DFT results

Q: What does PET-OMat-S (machine-learned potential) give for In₃AlN₃Sb (space group No. 25)?
A: The average volume per atom is 18 Å^3/atom.

Task: estimate the GGA-PBEsol result for BaZnOSe (space group No. 186) (remark: without LO-TO splitting).
Answer: highest Γ-point phonon frequency 580 1/cm